DFT results

| Formula | Space group | System | Theory | Mean distance to the closest neighbouring atom [angstrom] | Distance from tin to the closest atom in its first coordination shell [angstrom] | Largest Sn–ligand distance in the first coordination shell [angstrom] |
|---|---|---|---|---|---|---|
| rhombohedral As2PbSn | No. 160 | shear strain of +3.6% between the [11-20] and [1-100] directions | r2SCAN+rVV10 | 2.875 | 2.810 | 2.925 |